Within CCSD(T)//ωB97X-D3(BJ), the gas-phase ion-pair formation e⁻ + ZrEt → Zr⁺ + C2H5⁻ + e⁻ (remark: not checked against measurements; a ground state's spin is unsure; an atom's spin-orbit lowering may be too small) is found to have a thermochemical threshold energy at 0 K of 9.24 eV. the gas-phase ion-pair formation e⁻ + ZnCl(OH) → ZnCl⁺ + OH⁻ + e⁻ was studied in CCSD(T)//ωB97X-D3(BJ) (remark: not checked against measurements), where its thermochemical threshold energy at 0 K equals 11.38 eV. Within B2GP-PLYP-D3(BJ)//ωB97X-D3(BJ), the gas-phase dissociative ionization e⁻ + ZnH(SiH3) → Zn(SiH3) + H⁺ + 2 e⁻ (remark: not checked against measurements) is found to have a thermochemical threshold energy at 0 K of 16.69 eV. Within PBE0-D3(BJ)//ωB97X-D3(BJ), the gas-phase dissociative electron attachment e⁻ + Zr(NHMe)4 → Zr(NHMe)3⁻ + NHMe (remark: not checked against measurements) is found to have a thermochemical threshold energy at 0 K of 3.70 eV. Within B2GP-PLYP-D3(BJ)//ωB97X-D3(BJ), the gas-phase ion-pair formation e⁻ + LaHEt2 → LaHEt⁺ + C2H5⁻ + e⁻ (remark: not checked against measurements) is found to have a thermochemical threshold energy at 0 K of 8.08 eV. the reaction Si(SiH3)Cl(g) + e⁻ → SiCl(g) + SiH3⁺(g) + 2e⁻ was studied in CCSD(T)//ωB97X-D3(BJ) (remark: not checked against measurements), where its thermochemical threshold energy at 0 K equals 10.51 eV. the gas-phase DEA channel Hf(SiCl3)Cl3 + e⁻ → HfCl3⁻ + SiCl3 was studied in ωB97M-V//ωB97X-D3(BJ) (remark: not checked against measurements), where its thermochemical threshold energy at 0 K equals 1.47 eV. dissociative ionization of gas-phase AsOCl3 by electron impact to give AsCl3⁺ + O + 2e⁻ was studied in ωB97M-V//ωB97X-D3(BJ) (remark: not checked against measurements), where its thermochemical threshold energy at 0 K equals 13.23 eV. dissociative electron attachment to gas-phase SiFCl2 yielding SiFCl⁻ + Cl was studied in r²SCAN-D4//ωB97X-D3(BJ) (remark: not checked against measurements), where its thermochemical threshold energy at 0 K equals 2.14 eV. Within CCSD(T)//ωB97X-D3(BJ), the gas-phase DEA channel RhCl(PF3) + e⁻ → RhCl⁻ + PF3 (remark: not checked against measurements; a ground state's spin is unsure) is found to have a thermochemical threshold energy at 0 K of 0.32 eV. the gas-phase dissociative electron attachment e⁻ + IrCp(SMe2) → IrCp⁻ + Me2S was studied in PBE0-D3(BJ)//ωB97X-D3(BJ) (remark: not checked against measurements; a ground state's spin is unsure), where its thermochemical threshold energy at 0 K equals 1.10 eV. Within B2GP-PLYP-D3(BJ)//ωB97X-D3(BJ), the gas-phase dissociative ionization e⁻ + AlCl(SMe) → Al(SMe) + Cl⁺ + 2 e⁻ (remark: not checked against measurements) is found to have a thermochemical threshold energy at 0 K of 16.22 eV. Within PBE0-D3(BJ)//ωB97X-D3(BJ), the gas-phase ion-pair formation e⁻ + RuH2Cl → RuH2⁺ (rearranged) + Cl⁻ + e⁻ (remark: not checked against measurements; a species has a lower, rearranged form) is found to have a thermochemical threshold energy at 0 K of 7.31 eV. the gas-phase dissociative ionization e⁻ + CoBr → Co + Br⁺ + 2 e⁻ was studied in r²SCAN-D4//ωB97X-D3(BJ) (remark: not checked against measurements; the double hybrid and the other functionals disagree; includes a large, rough spin-orbit shift), where its thermochemical threshold energy at 0 K equals 15.28 eV. the gas-phase dissociative ionization e⁻ + GaCl2(OMe) → GaCl2 + OCH3⁺ (rearranged) + 2 e⁻ was studied in PBE0-D3(BJ)//ωB97X-D3(BJ) (remark: not checked against measurements), where its thermochemical threshold energy at 0 K equals 10.78 eV. Within ωB97M-V//ωB97X-D3(BJ), the reaction BF(OH2)(g) + e⁻ → BF(g) + H2O⁺(g) + 2e⁻ (remark: not checked against measurements; the neutral has a lower form) is found to have a thermochemical threshold energy at 0 K of 12.52 eV.